Computed values

formula	symmetry	functional	mean atomic volume [Å^3/atom]
AuPd2In3	P4/mmm	HSEsol+SOC	17.6